DFT results

[PBEsol] Pb3ZrSn2O9 (lead zirconium tin oxide) in Pmm2, No. 25: calculated minimum direct band gap = 2.089 eV
[r²SCAN] Sn3Si2GeS12 in P2, at 2.5 GPa: calculated minimum direct band gap = 1.984 eV